- Zn2V3O8 [C2/m]: r²SCAN+U elastic stiffness C11 214 GPa, elastic stiffness C12 94.0 GPa, elastic stiffness C13 118 GPa, elastic stiffness C22 272 GPa, elastic stiffness C23 121 GPa, elastic stiffness C33 301 GPa